| Compound | Symmetry | System | Method | Interfacial adhesion work W_adh with MgO(001) (relaxed and evaluated with an ML potential, without DFT relaxation) [J/m^2] |
|---|---|---|---|---|
| ScZr2In | P4/mmm | partner: MgO(001), face: (0 0 1) | a learned potential, on a structure that it relaxed and DFT didn't | 1.95 |